Simulation summary

Calculations on an inhibitor layer of benzenethiol (bound by PhSH → C6H5S* + ½ H2) on pristine Mo(110) (1.54 nm² cell) with rev-vdW-DF2//r²SCAN+rVV10 (remark: r2SCAN+rVV10 missed its lab check on layers' densities and losses) yield a reaction energy per added molecule from 0 to 0.7 per nm² of -4.62 eV.

With r²SCAN+rVV10, we obtain for an inhibitor layer of pinacolborane (bound by HBpin → HBpin*) on clean TiN(100) (1.78 nm² cell) (remark: this method missed its lab check on layers' densities and losses; its electronic state is in doubt) a reaction energy per added molecule from 0 to 0.6 per nm² of -1.75 eV.